First-principles data

- m-ZrO₂, defect pair of a N substitutional on O and a Si substitutional on Zr, charge 0, spin 1/2, on the O site with 4 Zr at a mean 2.21 Å, about C1 symmetry, nucleus: Zr with 6 O at 2.03 to 2.26 Å and 1 N at 2.46 Å, 2.46 Å from the atom with the most spin: PBEsol on HSE06 geometries (remark: this charge is never the stable one; the isotropic part is numerically unsure by about 3 MHz; the isotropic part lacks core polarization) isotropic ⁹¹Zr hyperfine coupling a -2.81 MHz
- ordered Hf₀.₅Zr₀.₅O₂ in Pc, no. 7, defect pair of a Ga substitutional on Hf and a Ta substitutional on Hf, polar orthorhombic phase, Hf and Zr in alternate (001) planes, charge +1, spin 1/2, about C1 symmetry, nucleus: Zr with 7 O at 2.01 to 2.35 Å, 2.35 Å from the atom with the most spin: DD-PBE0 on HSE06 geometries (remark: a lower, rearranged state exists; the isotropic part is numerically unsure by about 3 MHz; the isotropic part lacks core polarization) isotropic ⁹¹Zr hyperfine coupling a 5.01 MHz